Calculated properties

LDA predicts that Na6ZnCd2 [C2/m] has a mean density of states in a window of roughly ±0.2 eV centred on EF of 0.463 states/eV per atom.